First-principles data

cubic magnesia (#225), Mn_i; r2SCAN meta-GGA (remark: the guest may have taken a host atom's site); shortest Mn–O bond length, q = +4: 1.83 Å
MoOF3* dissociation to MoF3* + O* at the (110) surface of molybdenum; optB88-vdW//rev-vdW-DF2 (remark: this method puts whole depositions too far uphill); reaction energy for separately adsorbed reactants and products: -0.42 eV
non-crystalline SiO2 with 4.1 surface OH groups per square nanometer, bis(tert-butylimido)bis(dimethylamido)molybdenum adsorbed on a full inhibitor layer of butylphosphonic acid (bound by BuPO3H2 + OH* → PC4H10O3* + H2O; 3.4 per nm²), surface cell area 1.45 nm²; optB88-vdW//r²SCAN+rVV10 (remark: not checked against measurements; one patch of a glass that a learned potential made; the slab has a lower form); energy of molecular adsorption, with negative values meaning bound: -1.36 eV
polar orthorhombic Hf0.5Zr0.5O2 (space group Pca2_1) with 6.25% of the cations replaced by Lu and 6.25% by Ta, no applied stress, one quasirandom Hf14Zr14Lu2Ta2O64 supercell, single-domain homogeneous reversal by way of the T phase (P4_2/nmc); GGA-PBEsol (remark: the same calculation in r2SCAN+rVV10 missed its lab check; real films switch at far lower fields); homogeneous-switching coercive field from the path's steepest slope, forward: 14.7 MV/cm; intrinsic coercive field from the maximum slope of the switching path, backward: 13.4 MV/cm